DFT results

* InGaZnO4 (amorphous, quench rate = 270 K/ps), Zn atom (neighbours O at 1.92, 1.98 and 2.00 Å; H at 1.70 Å; nearest metal Zn at 2.82 Å; 1.7 Å from the defect) at interstitial H (charge -1; as H on metal; nearest metals Zn at 1.7 Å, In at 1.8 Å, Ga at 2.5 Å, Zn at 3.3 Å and Zn at 3.3 Å): HSE06 on r2SCAN geometries (remark: such values missed their lab check; a learned potential made the glass; usually not the lowest form at this charge) quadrupole coupling C_Q of ⁶⁷Zn 23.5 MHz, field-gradient asymmetry η 0.73